Simulation summary

Formula	Symmetry	System	experiment	Theory	Remark	Result
silver cadmium aluminum sulfide (AgCd2AlS4)	I-42m	-	-	r2SCANh	without LO-TO splitting	highest zone-center phonon frequency 433 cm⁻¹
yttrium oxytelluride	C2/c	-	-	HSE06	-	calculated band gap 2.23 eV
Cr2GeO8Se	Cmmm	-	-	r2SCAN+U	-	density 5.52 g/cm³; energy above competing phases 81 meV/atom
neodymium bismuth telluride (NdBiTe)	P4/nmm	-	-	r2SCAN	-	density 8.37 g/cm³; energy above competing phases -60 meV/atom; states at Fermi level 0.14 per eV per atom
chalcopyrite CaGeN2	-	-	-	HSE06	-	volume 13.2 Å³ per atom
LaN4PZn2	I-42m	-	-	HSE06	-	calculated band gap 3.27 eV
gamma-gallium selenide	-	-	-	MPB, on r2SCAN with the gap of HSE06	-	least pitch of two waveguides at 1550 nm 1407 nm
barium indium oxide (Ba3In2O6)	I4/mmm	-	-	Meep, on r2SCAN with the gap of HSE06	-	efficiency of a flat lens's zone at 532 nm 31 %
Ag2AsCuO4	P1	-	-	DD-r2SCANH with spin-orbit coupling	-	calculated band gap 1.38 eV
CsErZnTe3	Cmcm	-	-	HSEsol	4f moments left out	net magnetic moment 0.00 μB per atom
copper	-	(311) face	Cu (fcc, Fm-3m): mean surface energy = 1.7 J/m²	r2SCAN+rVV10	-	surface energy 2.15 J/m²
trirutile Cr2O6W	-	-	-	r2SCAN+U, with HSE06's ε∞	-	static dielectric constant 17.9